DFT results

compound; symmetry; measured; functional; result
tetragonal Cu2MgSiSe4; I-4; Cu2MgSiSe4 (orthorhombic, Pmn21): density = 4.676 g/cm³ (single crystal, calculated from X-ray cell); hybrid DFT (HSE06); "theoretical E_g^dir 2.20 eV; calculated density 4.61 g/cm³; E_hull (compound itself excluded from the hull) 11 meV atom⁻¹"
triclinic Lu(NO2)Cl2; P-1; -; rev-vdW-DF2; atomic volume 20 Å^3/atom